| crystal | symmetry | theory | formation energy [eV per atom] |
|---|---|---|---|
| Ba3Mn2Ni4P6 | I4/mmm | r²SCAN | -0.93 |
| Gd4CO4 | R-3m | GGA-PBE | -2.60 |